Computed values

| Compound | Case | Functional | Remark | Core-level Ga 2p3/2 binding energy (from the vacuum level of the adsorbate-free surface, calibrated to one measured line) [eV] |
|---|---|---|---|---|
| bare (010) face of beta-Ga2O3 | surface Ga atom (bonded to 3 O, and to F of the adsorbate; 0.1 Å above the adsorbate-free surface's top heavy atom) beside reacted WF6 (split into F5W (on Ga and O) and F (on Ga)), coverage 0.73 per nm² | HSE06 ΔSCF on r2SCAN+rVV10 geometries | its lab check passed, but had no case like this; the surface is metastable, as it has a lower form; its calibration, in a metal, may not carry over; other products may be lower | 1122.57 |
| bare GaAs(110) | surface Ga atom (bonded to 3 As, and to N of the adsorbate; 0.2 Å below the adsorbate-free surface's top heavy atom; one of 2 alike) beside intact adsorbed Sn(NMe2)4, coverage 0.74 per nm² | PBEsol ΔSCF on r2SCAN+rVV10 geometries | its lab check passed, but had no case like this; partly dissociated, with a bond stretched by over 18%; its calibration, in a metal, may not carry over | 1121.58 |
| H-terminated Ge(100)-(2×1) (one H per dimer atom) | Ga atom (in C2H6Ga; bonded to 2 C, and to Ge of the surface) of the adsorbed product of the step Ge-H* + GaMe3 → Ge-GaMe2* + CH4, coverage 0.78 per nm² | HSE06 ΔSCF on r2SCAN+rVV10 geometries | its lab check passed, but had no case like this; its calibration, in a metal, may not carry over; the product may have lower forms | 1121.80 |
| InGaZnO4 (amorphous, 6.9 surface OH per nm²) | surface Ga atom (bonded to 3 O, and to N of the adsorbate; 1.2 Å below the adsorbate-free surface's top heavy atom) beside intact adsorbed Ga(NMe2)3, coverage 0.86 per nm² | r2SCAN ΔSCF on r2SCAN+rVV10 geometries | its lab check passed, but had no case like this; one small patch, and a learned potential made the glass; the surface is metastable, as it has a lower form; its calibration, in a metal, may not carry over; a bond of the surface opens | 1122.20 |